Simulation summary

With r2SCAN-D4//ωB97X-D3(BJ), we obtain for the gas-phase dissociative ionization e⁻ + Te(SH)2 → Te(SH)⁺ + SH + 2 e⁻ (remark: not checked against measurements; a ground state's spin is unsure) a thermochemical threshold Eth(0 K) of 10.61 eV.

With B2GP-PLYP-D3(BJ)//ωB97X-D3(BJ), we obtain for ZrCl4⁻ formation through loss of neutral CO in DEA to gaseous ZrCl4(CO) (remark: not checked against measurements) a thermochemical threshold Eth(0 K) of -1.24 eV.

Calculations on the gas-phase dissociative ionization e⁻ + Ru(NMe2)2 → Ru(NMe2) + NMe2⁺ + 2 e⁻ with ωB97M-V//ωB97X-D3(BJ) (remark: not checked against measurements; a ground state's spin is unsure; the ion is taken intact, though it has a lower isomer) yield a thermochemical threshold Eth(0 K) of 11.60 eV.

With r2SCAN-D4//ωB97X-D3(BJ), we obtain for the gas-phase ion-pair formation e⁻ + Ti(NMe2)2 → Ti(NMe2)⁺ + NMe2⁻ + e⁻ (remark: not checked against measurements) a thermochemical threshold Eth(0 K) of 8.94 eV.

Calculations on the electron-attachment-induced fragmentation of vapor-phase MoF2(OH) into MoF(OH)⁻ and neutral F with PBE0-D3(BJ)//ωB97X-D3(BJ) (remark: not checked against measurements; a ground state's spin is unsure) yield a thermochemical threshold Eth(0 K) of 4.44 eV.

With PBE0-D3(BJ)//ωB97X-D3(BJ), we obtain for the electron-impact fragmentation of IrClBr2 gas into the cation IrBr2⁺ and the atomic anion Cl⁻ (remark: not checked against measurements; a ground state's spin is unsure) a thermochemical threshold Eth(0 K) of 8.56 eV.

Calculations on the gas-phase ion-pair formation e⁻ + Si(nBu)Cl2 → Si(nBu)Cl⁺ + Cl⁻ + e⁻ with CCSD(T)//ωB97X-D3(BJ) (remark: not checked against measurements) yield a thermochemical threshold Eth(0 K) of 7.82 eV.

Calculations on the gas-phase dissociative electron attachment e⁻ + OCH2CF3 → CF3CH2⁻ + O (parent molecule: 2,2,2-trifluoroethoxyl radical) with CCSD(T)//ωB97X-D3(BJ) (remark: not checked against measurements) yield a thermochemical threshold Eth(0 K) of 2.39 eV.

Calculations on the gas-phase dissociative ionization e⁻ + GeCl3(NHtBu) → GeCl2(NHtBu) + Cl⁺ + 2 e⁻ with ωB97M-V//ωB97X-D3(BJ) (remark: not checked against measurements) yield a thermochemical threshold Eth(0 K) of 16.84 eV.

With ωB97M-V//ωB97X-D3(BJ), we obtain for the ionizing collision of an electron with a free FeCl2(CO)3 molecule producing FeCl(CO)3 + Cl⁺ + 2e (remark: not checked against measurements; far from the other functionals; a ground state's spin is unsure) a thermochemical threshold Eth(0 K) of 16.13 eV.

Calculations on the gas-phase ion-pair formation e⁻ + Al(CH2Ph)Cl2 → AlCl2⁻ + CH2Ph⁺ + e⁻ with PBE0-D3(BJ)//ωB97X-D3(BJ) (remark: not checked against measurements) yield a thermochemical threshold Eth(0 K) of 7.91 eV.

Calculations on the ionizing collision of an electron with a free Ta(O)H2 molecule producing TaH2 + O⁺ + 2e with ωB97M-V//ωB97X-D3(BJ) (remark: not checked against measurements; a ground state's spin is unsure) yield a thermochemical threshold Eth(0 K) of 22.19 eV.

With PBE0-D3(BJ)//ωB97X-D3(BJ), we obtain for the gas-phase dissociative ionization e⁻ + GeClBr3 → GeBr3⁺ + Cl + 2 e⁻ (remark: not checked against measurements) a thermochemical threshold Eth(0 K) of 11.71 eV.

With B2GP-PLYP-D3(BJ)//ωB97X-D3(BJ), we obtain for the gas-phase dissociative ionization e⁻ + MeN=CH2 → H2CN⁺ (rearranged) + CH3 + 2 e⁻ (parent molecule: N-methylmethanimine) (remark: this method's mean absolute error is over its lab check's limit) a thermochemical threshold Eth(0 K) of 10.34 eV.

With B2GP-PLYP-D3(BJ)//ωB97X-D3(BJ), we obtain for the gas-phase dissociative ionization e⁻ + IrH2Cl → IrHCl + H⁺ + 2 e⁻ (remark: not checked against measurements) a thermochemical threshold Eth(0 K) of 16.66 eV.

Calculations on Cl⁻ production by DEA to gas-phase WF5Cl with WF5 as the neutral fragment with ωB97M-V//ωB97X-D3(BJ) (remark: not checked against measurements) yield a thermochemical threshold Eth(0 K) of -0.48 eV.

Calculations on the gas-phase dissociative electron attachment e⁻ + GeH2(NCMe) → GeH(NCMe) + H⁻ (NCMe: acetonitrile) with ωB97M-V//ωB97X-D3(BJ) (remark: not checked against measurements) yield a thermochemical threshold Eth(0 K) of 2.17 eV.

With B2GP-PLYP-D3(BJ)//ωB97X-D3(BJ), we obtain for the gas-phase dissociative ionization e⁻ + WOCl4(NHMe2) → WCl4(NHMe2) + O⁺ + 2 e⁻ (remark: not checked against measurements) a thermochemical threshold Eth(0 K) of 19.74 eV.

Calculations on the gas-phase dissociative ionization e⁻ + V(OMe) → V + OCH3⁺ (rearranged) + 2 e⁻ with B2GP-PLYP-D3(BJ)//ωB97X-D3(BJ) (remark: not checked against measurements; a ground state's spin is unsure) yield a thermochemical threshold Eth(0 K) of 10.92 eV.

Calculations on the gas-phase ion-pair formation e⁻ + SiEt(OMe) → Si(OMe)⁺ + C2H5⁻ + e⁻ with ωB97M-V//ωB97X-D3(BJ) (remark: not checked against measurements) yield a thermochemical threshold Eth(0 K) of 9.28 eV.

Calculations on the gas-phase ion-pair formation e⁻ + SiMe3 → SiMe2⁺ + CH3⁻ + e⁻ with B2GP-PLYP-D3(BJ)//ωB97X-D3(BJ) (remark: not checked against measurements) yield a thermochemical threshold Eth(0 K) of 10.37 eV.

Calculations on the gas-phase dissociative ionization e⁻ + Ru(PhEt) → Ru + PhEt⁺ + 2 e⁻ (PhEt: ethylbenzene) with PBE0-D3(BJ)//ωB97X-D3(BJ) (remark: not checked against measurements; an atom's spin-orbit lowering may be too small) yield a thermochemical threshold Eth(0 K) of 10.30 eV.

With CCSD(T)//ωB97X-D3(BJ), we obtain for the gas-phase ion-pair formation e⁻ + GaH3(thf) → GaH2(thf)⁺ + H⁻ + e⁻ (thf: tetrahydrofuran) (remark: not checked against measurements) a thermochemical threshold Eth(0 K) of 8.05 eV.

Calculations on the gas-phase dissociative ionization e⁻ + Ti(MeCp)F3 → TiF3 + MeCp⁺ + 2 e⁻ with PBE0-D3(BJ)//ωB97X-D3(BJ) (remark: not checked against measurements; a ground state's spin is unsure) yield a thermochemical threshold Eth(0 K) of 10.96 eV.